First-principles data

hydroxylated alpha-Al<sub>2</sub>O<sub>3</sub> (0001) surface with 15.3 bridging OH groups per square nanometre, reaction O-H* + Zr(NEtMe)4 → O-Zr(NEtMe)3* + HNEtMe (first ligand exchange), A = 1.37 nm² per surface cell
functional: r²SCAN+rVV10
remark: not checked against measurements; other bonds change too
reaction energy (from the separated reactants to the separated products): -1.78 eV

gaseous i-C3F7, name: heptafluoroisopropyl radical
functional: r²SCAN-D4//ωB97X-D3(BJ)
remark: not checked against measurements
vertical ionization energy: 10.75 eV
vertical electron affinity: 1.29 eV
anion vertical detachment energy: 3.06 eV

InGaZnO<sub>4</sub> with an amorphous structure, Zn atom (bonded to 4 O; 2.50 Å from the defect) at interstitial H (charge +1; as a hydroxyl; nearest metals Zn at 2.4 Å, Zn at 2.5 Å, Zn at 2.6 Å, In at 2.7 Å and Zn at 2.9 Å)
functional: r2SCAN meta-GGA
remark: not checked against measurements; a learned potential made the glass; includes a lasting rearrangement of the glass; without the cell's charged background, about 0.2 eV higher per unit of positive charge; with the core hole its sign may differ
initial-state Zn 1s binding-energy shift (relative to its element's mean in the defect-free film): 0.28 eV
initial-state Zn 1s binding-energy shift (relative to the same atom without the defect): 0.24 eV

gaseous YCl2(NEtMe), name: dichloro(ethylmethylamido)yttrium
functional: binary-encounter-Bethe (BEB) theory on Hartree-Fock orbitals with an ωB97M-V threshold
remark: not checked against measurements; Hartree-Fock's electronic state may differ from DFT's
total electron-impact ionization cross section at 10 eV: 0.282 Å²
total electron-impact ionization cross section at 12 eV: 0.670 Å²
total electron-impact ionization cross section at 15 eV: 3.02 Å²
total electron-impact ionization cross section at 20 eV: 7.70 Å²
total electron-impact ionization cross section at 30 eV: 14.1 Å²
total electron-impact ionization cross section at 50 eV: 19.3 Å²